With HSE06-D3(BJ)//r²SCAN+rVV10, we obtain for the etch step (*O)SiF3 + HF(g) + HF(g) → *OH + HF(g) + SiF4(g) (HF breaking the last Si-O back bond, with a second HF as the proton's relay; once the site has reacted with 2 HF) on amorphous SiO2 with an OH coverage of 4.1 nm⁻² (initial Si site coordination: 3 F at 1.56/1.57/1.57 Å + 1 O at 1.60 Å, A_cell = 1.45 nm²) (remark: r2SCAN+rVV10 missed its lab check on barriers; a higher saddle may lie on the way; one patch of a glass that a learned potential made; one site of one small amorphous model; the surface is metastable, as it has a lower form) an activation energy from the adsorbed state of 0.99 eV, an apparent activation barrier relative to the separated reactants of 0.08 eV and a reverse barrier from the adsorbed products of 0.84 eV.